Simulation summary

## Ti3Mn2Si3 (P63/mcm), (0001) surface
DFT (r2SCAN) results
work function: 4.0 eV

## ZrFeSi (Pnma)
DFT (r2SCAN) results
theoretical band gap: 0.0 eV

## LaFe4Si2 (R-3m)
DFT (r2SCAN) results
volume: 16 Å³ per atom

## scheelite yttrium phosphate
DD-r2SCANH with spin-orbit coupling results
excess of the least direct gap over the band gap by DD-r2SCANH: 0.04 eV